CuAgBr6 [P312, trigonal] by HSE06 → theoretical band gap 0.0 eV
PtTiO4 [Imm2, orthorhombic] by rev-vdW-DF2 → 589 nm reflectivity 33.21 %, index of refraction at 589 nm 3.547, imaginary refractive index (589 nm) 0.754, index of refraction at 193 nm 1.829, imaginary refractive index (193 nm) 1.747